Calculated properties

[r2SCAN+rVV10] dysprosium cobalt silicide (DyCo₂Si₂) in #139, partner: Cu(001): r2SCAN+rVV10 work of adhesion Wad with Cu(001) = 3.00 J m⁻²
[r2SCAN+rVV10] ZnSe(110) (F4̄3m) on top of SrTiO₃(110) (Pm3̄m): work of separation W_sep = 1.04 J m⁻², minimum interfacial distance = 2.01 Å, interface dipole barrier = 1.57 eV
[r2SCAN+rVV10] FeAs₂(101) (Pnnm) on top of PbZrO₃(001) (Pbam): work of separation W_sep = 1.17 J m⁻², minimum interfacial distance = 1.93 Å, interface dipole barrier = 1.39 eV
[r2SCAN+rVV10 with HSE06 band edges] KYS₂(101̄4) (R3̄m) on KLuS₂(101̄4) (R3̄m): valence band offset of KYS₂ with respect to KLuS₂ = -0.143 eV, conduction band offset of KYS₂ with respect to KLuS₂ = -0.173 eV
[r2SCAN+rVV10] P4/nmm LaOCl(001) on I-42m Cu2CdGeSe4(001): work of separation W_sep = 0.431 J m⁻², minimum interfacial distance = 2.69 Å, interface dipole barrier = -0.00918 eV
[r2SCAN+rVV10 with HSE06 band edges] Fd-3m LaPt2(100) on F-43m CdS(100) (remark: this method failed a lab check: a barrier's change between two metals on one substrate): electron barrier height = -0.175 eV, hole barrier height = 2.29 eV
[r2SCAN meta-GGA] niobium gallium nitride (Nb₆Ga₃N₂) in #162: mean atomic volume = 15.1 Å³/atom
[r2SCAN+rVV10] R-3m PtCoO2(0001) on Fm-3m K2Te(111): minimum interfacial distance = 2.64 Å, interface dipole barrier = 4.13 eV
[r2SCAN+rVV10] YCu₅(101̄0) (P6/mmm) on top of YNbO₄(010) (C2/c): minimum interfacial distance = 2.15 Å, interface dipole barrier = -0.391 eV
[r2SCAN+rVV10 with HSE06 band edges] Fm-3m Pt(111) on C2/m HgCdO2(11-1) (remark: this method failed a lab check: a barrier's change between two metals on one substrate): electron barrier height = 0.335 eV, hole barrier height = 1.52 eV
[r2SCAN+rVV10] GaSb(100) (F4̄3m) on top of YNiSb(100) (F4̄3m), coincidence cell 3: work of separation W_sep = 1.91 J m⁻², minimum interfacial distance = 2.58 Å, interface dipole barrier = 0.850 eV
[r2SCAN meta-GGA] SiO₂(0001) surface in #166: IP = 8.42 eV; vs lab value: SiO2 (amorphous): ionisation energy = 9.4 eV